First-principles data

Within DFT (r2SCAN), NaScCr2O8·2H2O (space group C2/c) is found to have an O–H nearest-neighbor distance of 0.98 Å, a Cr–O nearest-neighbor distance of 1.60 Å, a Sc–O nearest-neighbor distance of 2.08 Å and a Na–O nearest-neighbor distance of 2.48 Å.

Within hybrid DFT (HSE06), double perovskite Sr2MnTeO6 (space group P2_1/c) is found to have a computed E_gap of 2.57 eV.

YHf2Ir3 (space group P4/mmm) was studied in DFT (r2SCAN), where its bulk elastic modulus equals 176 GPa.

Ba6PtAu2 (space group P2_1/c) was studied in DFT (r2SCAN), where its number of electrons in occupied 5p states per Ba atom equals 6.0, its DOS-weighted average of E − E_F over occupied Ba 5p states equals -14.46 eV, its number of electrons in occupied 5d states per Pt atom equals 9.5, its DOS-weighted average of E − E_F over occupied Pt 5d states equals -3.21 eV, its number of electrons in occupied 5d states per Au atom equals 9.9 and its DOS-weighted average of E − E_F over occupied Au 5d states equals -4.61 eV.

Fe-57 Mossbauer data on C18H24FeN14O6 (space group R-3) was studied in r²SCAN+rVV10, where its Fe Mössbauer shift δ (w.r.t. alpha-Fe) equals 0.44 mm/s, its Fe Mössbauer ΔE_Q equals -0.13 mm/s, its electric field gradient V_zz at Fe equals -0.81 ×10²¹ V/m² and its EFG asymmetry parameter η at the Fe site equals 0.00.

Within r²SCAN + SOC, C8H17N5O2 (space group P-1) is found to have a VB spin splitting of 0.00 meV, a valence-band spin-splitting coefficient α of 0.00 eV Å, an energy separation of the spin-split conduction bands of 0.00 meV and a coefficient α of the linear-in-k spin splitting in the conduction band of 0.00 eV Å.

Within DFT (r2SCAN), Co6IrPt (space group P-6m2) is found to have a local magnetic moment on Ir of 0.74 μ_B and a local magnetic moment on Pt of 0.42 μ_B.

Within r²SCAN+rVV10, CuPS4 (space group C2/c) is found to have an average Bader charge of Cu of 0.72 e, an average Bader charge of P of 1.68 e and an average Bader charge of S of -0.60 e.

VPd4Ag (space group Pmmm) was studied in DFT (r2SCAN), where its N(E_F) equals 0.61 per eV per atom.

Within DFT (r2SCAN), ordered Mg2.75Zn2.25Cu (space group Cmmm) is found to have an interband contribution to ε_2 at 0.5 eV of 124, an interband contribution to ε_2 at 0.75 eV of 81, an interband contribution to ε_2 at 1 eV of 79, an interband contribution to ε_2 at 1.25 eV of 50, an interband contribution to ε_2 at 1.5 eV of 31 and an interband contribution to ε_2 at 2 eV of 18.

CeSnBr6 (space group C2/m) was studied in r²SCAN+rVV10 shifted to the HSE06 gap, where its zero-frequency electronic refractive index equals 2.35, its clamped-ion dielectric permittivity ε(∞) equals 5.53, its RI at 589 nm equals 2.26, its long-wavelength refractive-index anisotropy equals 0.456, its Δn(589 nm) equals 0.782 and its energy at which direct absorption first reaches 1 per micrometre equals 1.66 eV.

Within r²SCAN+rVV10, LiBr3 (space group R-3m) is found to have an electric field gradient V_zz at Li of -0.013 ×10²¹ V/m², an EFG asymmetry parameter η at the Li site of 0.00, a size of the Li NMR quadrupolar coupling C_Q of 0.012 MHz and a highest-frequency Li NQR line of 0.006 MHz.

Ir-193 Mossbauer data on Ti4MnIr3 (space group I4/mmm) was studied in DFT (r2SCAN), where its mean IS (vs. metallic Ir) equals 1.58 mm/s.

Within DFT (r2SCAN), Pd6P (space group P2_1/c) is found to have an elastic tensor component C46 of -1.3 GPa.

RhAg3Zn4 (space group P4/mmm) was studied in DFT (r2SCAN), where its interband contribution to ε_2 at 0.5 eV equals 89, its interband contribution to ε_2 at 0.75 eV equals 51, its interband contribution to ε_2 at 1 eV equals 33, its interband contribution to ε_2 at 1.25 eV equals 21, its interband contribution to ε_2 at 1.5 eV equals 16 and its interband contribution to ε_2 at 2 eV equals 8.8.

Within DFT (r2SCAN), MnRh3Zn2 (space group Cmmm) is found to have an average Bader charge of Mn of 0.86 e, an average Bader charge of Rh of -0.58 e and an average Bader charge of Zn of 0.43 e.

Within r²SCAN+rVV10, Tm(OH)2Cl (space group Pnma) is found to have a number of electrons in occupied 5d states per Tm atom of 1.2, a band center ε_5d − E_VBM of occupied Tm states of -3.05 eV, a number of electrons in occupied 2p states per O atom of 5.0, a band center ε_2p − E_VBM of occupied O states of -3.01 eV, a number of electrons in occupied 1s states per H atom of 0.3 and a band center ε_1s − E_VBM of occupied H states of -5.70 eV.

Hf3Zr4P8 (space group C2/m) was studied in DFT (r2SCAN), where its interband contribution to ε_2 at 0.5 eV equals 19, its interband contribution to ε_2 at 0.75 eV equals 14, its interband contribution to ε_2 at 1 eV equals 10, its interband contribution to ε_2 at 1.25 eV equals 11, its interband contribution to ε_2 at 1.5 eV equals 12 and its interband contribution to ε_2 at 2 eV equals 12.

Within r²SCAN+rVV10, Sr2AcUS6 (space group P2_1/c) is found to have an abs(m_spin) on U (SOC) of 1.07 μ_B.

Within r²SCAN+rVV10, Al7Te10 (space group R32) is found to have an average Bader charge of Al of 1.93 e and an average Bader charge of Te of -1.32 e.

Within DFT (r2SCAN), Na2BeSe2 (space group Ibam) is found to have an elastic tensor component C44 of 14.4 GPa, an elastic tensor component C55 of 22.3 GPa and an elastic tensor component C66 of 17.9 GPa.

Within r²SCAN+U, Ca2CoHfO6 (space group P2_1/c) is found to have a K/μ of 1.94, a longitudinal wave speed c_L of 7.12 km s⁻¹, a shear-wave speed c_s of 3.93 km s⁻¹, a mean acoustic wave velocity of 4.38 km s⁻¹, a Debye temp. of 581 K and a minimal lattice thermal conductivity (k_min) of 1.7 W/(m·K).

Within DFT (r2SCAN), NiPt2Au (space group P4/mmm) is found to have a magnetization M of 0.42 Bohr magnetons per atom.

Within r²SCAN+U, FeScIrO6 (space group P-31c) is found to have a μ_0M of 0.24 T.